Within SevenNet-l3i5+D3(BJ) (machine-learned potential), a neutral vacancy on the indium sublattice in InAlO3 (No. 161) (40-atom cell, from the pure elements) is found to have an E_form of 7.81 eV.